First-principles data

Compound & Case & Functional & Remark & avg. phonon-defect scattering rate (ΔM only, f = 2 THz) [ns⁻¹] & avg. phonon-defect scattering rate (ΔM only, f = 3 THz) [ns⁻¹] & avg. phonon-defect scattering rate (ΔM only, f = 4 THz) [ns⁻¹] & avg. phonon-defect scattering rate (ΔM only, f = 6 THz) [ns⁻¹] & avg. phonon-defect scattering rate (ΔM only, f = 8 THz) [ns⁻¹] & avg. phonon-defect scattering rate (ΔM only, f = 12 THz) [ns⁻¹] \\
\hline
4H-SiC & K on the Si site, 4H, site Si_k, q = +1, 2S = 2, n$_{def}$ = 1 × 10²⁰ cm⁻³, no phonon-carrier scattering & r2SCAN + T-matrix and Boltzmann transport & this method missed its lab check on dopants that give free carriers; leaves out scattering by the defect's spin or reorientation & 0.011 & 0.062 & 0.22 & 1.7 & 14 & 18 \\